| Crystal | Space group | System | Method | Remark | Result | experiment |
|---|---|---|---|---|---|---|
| tetragonal Pt-Pd-Cu compound Pt2Pd3Cu | No. 123 | - | DFT (LDA) | - | calculated electronic band gap 0.00 eV | - |
| tetragonal beryllium cadmium sulfide (BeCd4S5) | No. 82 | - | MACE-MPA-0 (machine-learned potential) | without LO-TO splitting | top zone-centre optical mode 443 cm^-1 | - |
| cubic Mg-Sn compound Mg7Sn | No. 225 | - | PET-MAD-S 1.6 (machine-learned potential) | - | aggregate compressional wave velocity VP 5.085 km s⁻¹; shear sound speed (polycrystalline) 2.770 km s⁻¹; elastic Debye temperature θD 324.3 K | - |
| RbHS | R3m | - | DFT-PBEsol | - | mean atomic volume 25.5 Å³/atom | - |
| Rb3LuCl6 | R-3 | - | DFT-PBEsol | - | mean atomic volume 33.8 Å³/atom | - |
| orthorhombic calcium gallium oxide (Ca2Ga2O5) | No. 69 | - | DFT (r2SCAN) | - | mean atomic volume 12.2 Å³/atom | - |
| trigonal Be1 Ca1 H1 Sb1 | No. 156 | - | PET-OMAD-S (machine-learned potential) | - | single-crystal elastic constant C44 36.69 GPa; νH 0.226; aggregate compressional wave velocity VP 4.891 km s⁻¹; shear sound speed (polycrystalline) 2.911 km s⁻¹; elastic Debye temperature θD 375.4 K | - |
| monoclinic Ba1 Bi1 Ca1 O6 Ta1 | No. 8 | - | evGW0@PBEsol | - | calculated electronic band gap 3.78 eV | - |
| InGa2Al3As6 | P3m1 | on the lattice of InGa2Al3P6 | DFT (LDA) | - | calculated min. direct gap 0.701 eV | - |
| cubic Ca-Mg-Sc-In compound CaMgScIn | No. 216 | - | hybrid DFT (HSE06) | without LO-TO splitting | top zone-centre optical mode 229 cm^-1 | - |
| orthorhombic Cr-Pb compound Cr5Pb | No. 65 | constrained to the V5Pb lattice | BEEF-vdW | doubtful | electronic density of states near the Fermi level (within about 0.2 eV) 0.835 states/eV per atom; spin polarization near the Fermi level -21.79 %; largest atomic spin magnetic moment 2.530 Bohr magnetons | - |
| orthorhombic Co-Pt-Cu compound CoPt2Cu3 | No. 63 | - | MACE-MPA-0 (machine-learned potential) | - | mean atomic volume 13.2 Å³/atom | - |
| monoclinic Pb2 Se1 Sn2 Te3 | No. 8 | - | GLLB-SC | - | calculated electronic band gap 0.75 eV | - |
| rhombohedral Cd1 Pb4 S1 Te4 | No. 166 | - | MS-PBEl | - | hole effective mass (harmonic mean over directions) 0.231 m₀ | - |
| tetragonal lithium copper vanadium selenide (LiCu2VSe4) | No. 111 | - | mBEEF | - | ΔHf -0.71 eV per atom | - |
| cubic Ag3 As1 O4 | No. 218 | - | DFT-PBEsol | - | ΔHf -0.60 eV per atom | formation enthalpy -634 kJ/mol (cubic, 298 K) |